compound & system & theory & remark & initial-state O 1s core-level shift (CLS) from the mean O binding energy in the defect-free film [eV] & ΔE$_{B}$(O 1s, initial state) with respect to the same site in the defect-free cell [eV] \\
\hline
InGaZnO$_{4}$ in a low-density amorphous state at 5.53 g/cm³ & O atom (bonded to 3 In and 1 Zn; 3.25 Å from the defect) at an O vacancy with one H 2.6 Å away (charge -1; as H on metal; the missing O was bonded to 2 In and 1 Zn; the metals nearest to the vacant site are In at 1.5 Å, In at 1.9 Å, Zn at 3.3 Å, Zn at 3.4 Å and Zn at 3.5 Å) & r2SCAN meta-GGA & not checked against measurements; a learned potential made the glass; the structure isn't a minimum in HSE06; metals trap two of the electrons, and in HSE06 such forms are almost never as stable as charge +1; without the cell's charged background, about 0.2 eV higher per unit of positive charge; with the core hole its sign may differ & 0.05 & 0.25 \\
amorphous Ga-Zn-O with Ga:Zn = 1:1 & O atom (bonded to 1 Ga and 2 Zn; 2.84 Å from the defect) at an O vacancy (charge 0; the missing O was bonded to 1 Ga and 3 Zn; nearest metals Zn at 1.6 Å, Ga at 1.6 Å, Zn at 1.8 Å, Ga at 3.0 Å and Zn at 3.0 Å) & r2SCAN meta-GGA & not checked against measurements; a learned potential made the glass; with the core hole its sign may differ & -0.48 & 0.01 \\
amorphous In-Zn-O with In:Zn = 1:2 & O atom (bonded to 1 In and 3 Zn; 3.15 Å from the defect) at an O vacancy (charge 0; the missing O was bonded to 2 In and 1 Zn; nearest metals Zn at 1.6 Å, In at 1.7 Å, In at 1.8 Å, In at 3.3 Å and Zn at 3.6 Å) & r2SCAN meta-GGA & not checked against measurements; a learned potential made the glass; with the core hole its sign may differ & 0.23 & -0.05 \\
amorphous In-Ga-Zn oxide (In:Ga:Zn = 4:1:1) & O atom (bonded to 2 In and 1 Ga; 3.84 Å from the defect) at an O vacancy with one H 3.6 Å away (charge -1; as H on metal; the missing O was bonded to 2 In, 1 Ga and 1 Zn; the metals nearest to the vacant site are Zn at 1.8 Å, In at 1.8 Å, Zn at 2.5 Å, In at 2.7 Å and In at 3.5 Å) & r2SCAN meta-GGA & not checked against measurements; a learned potential made the glass; it may ionize in a larger cell; metals trap two of the electrons, and in HSE06 such forms are almost never as stable as charge +1; without the cell's charged background, about 0.2 eV higher per unit of positive charge; with the core hole its sign may differ & 0.10 & 0.14 \\
amorphous Ga-Zn-O with Ga:Zn = 5:1 & O atom (bonded to 3 Ga; 3.59 Å from the defect) at interstitial H (charge +1; as a hydroxyl; nearest metals Ga at 2.3 Å, Ga at 2.3 Å, Ga at 2.5 Å, Ga at 3.3 Å and Ga at 3.3 Å) & r2SCAN meta-GGA & not checked against measurements; a learned potential made the glass; without the cell's charged background, about 0.2 eV higher per unit of positive charge; with the core hole its sign may differ & 0.74 & 0.02 \\
amorphous In-Ga-Zn-O (In:Ga:Zn = 10:1:1) & O atom (bonded to 2 In and 1 Ga; 2.94 Å from the defect) at interstitial H (charge -1; as a hydroxyl; nearest metals Ga at 2.7 Å, Zn at 2.7 Å, In at 2.8 Å, In at 3.0 Å and In at 3.2 Å) & r2SCAN meta-GGA & not checked against measurements; a learned potential made the glass; it may ionize in a larger cell; metals trap two of the electrons, and in HSE06 such forms are almost never as stable as charge +1; includes a lasting rearrangement of the glass; without the cell's charged background, about 0.2 eV higher per unit of positive charge; with the core hole its sign may differ & -0.20 & -0.28 \\
amorphous In-Ga-O with In:Ga = 1:1 & O atom (bonded to 2 In and 1 Ga; 2.96 Å from the defect) at an O vacancy with one H 3.7 Å away (charge -1; as H on metal; the missing O was bonded to 1 In and 2 Ga; the metals nearest to the vacant site are In at 1.5 Å, In at 2.0 Å, In at 2.4 Å, In at 3.3 Å and Ga at 3.3 Å) & r2SCAN meta-GGA & not checked against measurements; a learned potential made the glass; it may ionize in a larger cell; metals trap two of the electrons, and in HSE06 such forms are almost never as stable as charge +1; without the cell's charged background, about 0.2 eV higher per unit of positive charge; with the core hole its sign may differ & -0.23 & -0.04 \\
amorphous Ga-Zn-O with Ga:Zn = 1:2 & O atom (bonded to 1 Ga and 3 Zn; 3.66 Å from the defect) at interstitial H (charge +1; as a hydroxyl; nearest metals Zn at 2.2 Å, Ga at 2.5 Å, Zn at 2.5 Å, Zn at 2.9 Å and Ga at 3.0 Å) & r2SCAN meta-GGA & not checked against measurements; a learned potential made the glass; without the cell's charged background, about 0.2 eV higher per unit of positive charge; with the core hole its sign may differ & 0.72 & 0.68 \\